hybrid DFT (HSE06) gives a (110)-oriented Cs3Au2Br surface (space group P4/mmm, #123) (5.9 Å film) an E_vac − E_VBM of 4.13 eV. vdW-DF-cx predicts that a sheet of WTe2 (space group P-6m2, #187) (3 layers) (remark: doubtful) has an E_vac − E_VBM of 4.73 eV. DFT (r2SCAN) predicts that a (010)-oriented K5H3F2 surface (space group C2/m, #12) (5.8 Å film) has an E_vac − E_VBM of 3.61 eV. HISS predicts that a (100)-oriented BaAgSF surface (space group P4/nmm, #129) (16.8 Å film) has an E_vac − E_VBM of 4.77 eV. r2SCAN+D3(BJ)-ATM+SOC predicts that a (110)-oriented CaCuAs surface (space group I4_1md, #109) (4.3 Å film) has an E_vac − E_VBM of 3.93 eV. hybrid DFT (HSE06) gives a (11-20)-oriented CsAuF6 surface (space group R-3m, #166) (8.1 Å film) an E_vac − E_VBM of 10.46 eV. DFT (r2SCAN) predicts that a (010)-oriented RbGeF2Cl surface (space group P2_1/m, #11) (18.0 Å film) has an E_vac − E_VBM of 6.13 eV. hybrid DFT (HSE06) predicts that a (010) film of MgLa2IrO6 (about 8 Å thick) has an E_vac − E_VBM of 5.50 eV. HISS gives a sheet of In2ZrI6 (space group R-3) (2 layers) an E_vac − E_VBM of 6.15 eV. DFT-PBEsol predicts that a (001)-oriented BiInO3 surface (space group Pnma, #62) (11.2 Å film) has an E_vac − E_VBM of 5.08 eV. hybrid DFT (HSE06) gives a (100) film of MgCdZn4O6 (about 13 Å thick ({001} on the underlying tetragonal axes), with Sn for the outermost Zn) an E_vac − E_VBM of 5.53 eV. DFT (r2SCAN) predicts that a (001) film of ordered Cd0.5Hg0.5Te (about 12 Å thick (on the ordered crystal's own axes), with S for the outermost Te) has an E_vac − E_VBM of 5.09 eV. hybrid DFT (HSE06) predicts that a (100)-oriented YFeF6 surface (space group C2/m, #12) (13.1 Å film) has an E_vac − E_VBM of 10.66 eV. DFT (r2SCAN) gives a (100)-oriented CaLa2ThN4 surface (space group I4/mmm, #139) (5.1 Å film) an E_vac − E_VBM of 2.64 eV. HSE06+D3(BJ) gives a sheet of UB2O6 (space group C2) (2 layers) an E_vac − E_VBM of 9.28 eV. PBEsol+D3 predicts that a (11-20)-oriented Zn2In2O5 surface (space group R3m, #160) (5.2 Å film) has an E_vac − E_VBM of 5.40 eV. rVV10 predicts that the (110) surface of Al2CO (space group I-42d) (9.4 Å film) has an E_vac − E_VBM of 5.16 eV. DFT (LDA) gives a sheet of TlF (space group Pbcm, #57) (2 layers) an E_vac − E_VBM of 5.92 eV. DFT (r2SCAN) predicts that a (100)-oriented MgBiS2Br surface (space group C2/m, #12) (12.6 Å film) has an E_vac − E_VBM of 5.50 eV. r2SCAN+D3(BJ) predicts that a sheet of ZrBrCl (space group R3m, #160) (3 layers) (remark: doubtful) has an E_vac − E_VBM of 4.20 eV. DFT (LDA) predicts that a (11-20) film of ordered K0.5Na0.5GeAs (about 8 Å thick, with Li for the outermost Na) (remark: doubtful: the cells may differ in a second way, such as a distortion that only some of them made, so their differences needn't come from the stated change) has an E_vac − E_VBM of 3.06 eV. HSE12s gives a (10-10)-oriented ordered Sn0.5Ge0.5 surface (space group P6_3mc, #186) (3.7 Å film, hydrogen-capped) (remark: doubtful: this k-mesh is coarse for a metal) an E_vac − E_VBM of 5.22 eV. DFT (LDA) predicts that a sheet of ordered HfS1.5Se0.5 (space group P-3m1, #164) (1 layer) has an E_vac − E_VBM of 6.24 eV. DFT (LDA) gives a (100)-oriented ordered HgSe0.2Te0.8 surface (space group I-4, #82) (10.2 Å film) an E_vac − E_VBM of 5.43 eV.